DFT results

Formula & Space group & Case & Functional & Result \\
\hline
chalcopyrite CGSe(110) surface & I4̄2d, No. 122 & 6.0 Å thick & PET-MAD-S 1.6+D3(BJ) (machine-learned potential) & surface energy σ 0.6 J/m^2 \\
Al1 Zr3(111) surface & Pm3̄m, No. 221 & 5.1 Å thick & DFT (r2SCAN) & electron work function 4.0 eV \\